DFT results

Compound & Symmetry & System & Theory & Result & experiment \\
\hline
Cu$_2$ZnTi$_2$Ta$_2$O$_{12}$ & Pnnn, #48 & - & HSE06, on the structure from r2SCAN+U & electronic permittivity 5.38 & - \\
CsCl-type MgPd & Pm$\bar{3}$m, #221 & - & r²SCAN & net magnetic moment 0.00 μB/atom & - \\
wurtzite-derived Mg$_2$PN$_3$ & - & - & r²SCAN & shear modulus 94 GPa; Young's modulus 237 GPa & - \\
silver scandium sulfide AgScS$_2$ & P$\bar{3}$m1, #164 & - & r2SCAN+rVV10 & net magnetic moment 0.00 μB/atom & - \\
hafnium tantalum antimonide HfTa$_2$Sb & Cmcm, #63 & - & r2SCAN+rVV10 & bulk modulus 168 GPa & - \\
Ti$_2$NbC$_2$N & Immm, #71 & - & r²SCAN & density 6.08 g/cm³; energy above competing phases 30 meV/atom; cohesive energy 7.15 eV/atom; states at Fermi level 0.29 per eV per atom & - \\
Sm$_3$Ni$_2$B$_2$N$_3$ & I4/mmm, #139 & - & r²SCAN & density 8.20 g/cm³; energy above competing phases -5 meV/atom; states at Fermi level 0.30 per eV per atom & - \\
La2NiMnO6 & P21/c & - & r2SCAN+U, without spin-orbit coupling, over all directions & mean electron effective mass 1.30 m_e & - \\
ordered ZnSe$_{0.5}$S$_{0.5}$ & P$\bar{4}$m2, #115 & - & QSGW with the vertex & band gap by QSGW with the vertex 3.34 eV; least direct gap by QSGW with the vertex 3.34 eV & - \\
Zn2AsBr & I-42d & - & r2SCAN+rVV10 & density 4.85 g/cm³; energy above competing phases 17 meV/atom; cohesive energy 2.46 eV/atom & - \\
Al3Ge & P2/c & no spin & r²SCAN & volume 18.4 Å³/atom & - \\
silver chloride AgCl$_2$ & I4$_1$/amd, #141 & (114) facet & r2SCAN+rVV10 & surface energy 0.29 J/m2 & - \\
FeZn$_3$ intermetallic & Pm$\bar{3}$m, #221 & j: 0.65, double counting: fixed, bands: r2scan, kelvin: 600 & r2SCAN+DMFT at 600 K with J = 0.65 eV and a fixed double counting & resistivity's change with a tenth of the assumed scattering rate 50 % & - \\
H$_4$BN & Amm2, #38 & - & r2SCAN+rVV10 & density 1.00 g/cm³; energy above competing phases 61 meV/atom; cohesive energy 3.82 eV/atom & H4BN (orthorhombic): density = 0.96 g/cm³ (298 K) \\
infinite-layer CaCuO$_2$ & - & gap: HSE06, wavelength: 332, period: 91, width: 27, height: 136 & Meep, on r2SCAN+U with the gap of HSE06 & wire-grid extinction ratio at 332 nm 19.8 dB; wire-grid transmittance at 332 nm 70 % & - \\
HfTiN2 & I41/amd & - & r²SCAN & formation energy -1.91 eV/atom & - \\